Computed values

We ran r2SCAN+U on Ca2MnZrO6 [P21/c] and found that its magnetic moment is 0.00 μB/atom.